Simulation summary

* BiSb2Sn4 (space group R-3m): r2SCAN+rVV10 reflectance (450 nm) 88 %, reflectance (550 nm) 88 %, reflectance (633 nm) 87 %, reflectance (650 nm) 87 %
* BCo6Hf2 (space group P4/mmm): r²SCAN states at Fermi level with spin-orbit coupling 0.33 per eV per atom, cohesive energy with spin-orbit coupling 5.35 eV/atom
* AsNaZn (space group P4/nmm): r²SCAN electron mass (in the ab plane) 0.17 m_e, electron mass (along c) 5.5 m_e
* C20H18Br4Cl2I2N2O2 (space group P-1): r2SCAN+rVV10 shifted to the HSE06 gap refractive index at long wavelengths 1.99, electronic permittivity 3.97, birefringence at long wavelengths 0.396, birefringence at 589 nm 1.910, onset of direct absorption at 1 per μm 1.75 eV, theoretical onset above band gap 0.02 eV